Simulation summary

[HSE06] α-SnO (space group No. 129), B(O) (remark: this charge state isn't settled): shortest B–O separation, defect charge +3 = 1.29 Å, B off-site displacement, q = +3 = 0.85 Å
[r2SCAN] monoclinic ZrO2 (space group P21/c), B on Zr's site (remark: this charge state isn't settled): shortest B–O separation, defect charge +2 = 1.37 Å, B off-site displacement, q = +2 = 1.35 Å